strontium orthogermanate (Sr<sub>2</sub>GeO<sub>4</sub>) in No. 11 / r²SCAN+rVV10 / volume per atom: 15.4 Å3/atom